DFT results

HSEsol run on SrPdAl₃(100) slab (I4mm), 6.5 Å thin film (remark: doubtful: it includes the strain energy of another functional's geometry) finished: surface formation energy = 1.11 J/m^2
PET-MAD-S 1.6 (machine-learned potential) run on In₃GaAs₂Sb₂(100) slab (C2/m), 6.7 Å thin film finished: surface formation energy = 0.70 J/m^2
PET-OMAD-S (machine-learned potential) run on Pb2Cd2SnSe5 (R-3m), (100) surface, 10.7 Å film finished: surface formation energy = 0.54 J/m^2
SevenNet-0 (machine-learned potential) run on BaAg₂Bi₂(100) slab (P4/nmm), 4.9 Å thin film finished: surface formation energy = 0.30 J/m^2
SevenNet-l3i5 (machine-learned potential) run on Pt₄Au₅(110) slab (I4/mmm), 12.1 Å thin film finished: surface formation energy = 1.33 J/m^2
OFR2 run on Pd₈Cu₃(100) slab (C2/m), 8.3 Å thin film (remark: doubtful: it includes the strain energy of another functional's geometry) finished: surface formation energy = 1.92 J/m^2
r2SCAN+D3(BJ)-ATM run on Ag₃Cu(100) slab (P4/nmm), 4.3 Å thin film finished: surface formation energy = 1.41 J/m^2
HSE06 hybrid DFT run on FrK₂H₃(112̄0) slab (P3̄m1), 4.1 Å thin film finished: surface formation energy = 0.18 J/m^2
DFT (PBEsol) run on Ni₃Au₂In₂(0001) slab (R3̄m), 20.0 Å thin film finished: surface formation energy = 1.30 J/m^2
MACE-MPA-0 (machine-learned potential) run on CaMnFeSi₂(100) slab (I4̄m2), 3.8 Å thin film finished: surface formation energy = 1.51 J/m^2
HSE06 hybrid DFT run on ordered AlAs₀.₂Sb₀.₈(100) slab (Imm2), 4.3 Å thin film finished: surface formation energy = 0.53 J/m^2
DFT-LDA run on Cu3Au-type PtCu₃(111) slab, 8.5 Å thin film (remark: doubtful: it includes the strain energy of another functional's geometry) finished: surface formation energy = 1.89 J/m^2